- BaAuSbSe3 (space group P2_1/m, No. 11): r²SCAN+SOC calculated Eg 0.00 eV